DFT results

NiIrMo2Si2 (F-43m, cubic) was studied in r2SCAN, where its formation energy equals -0.12 eV/atom.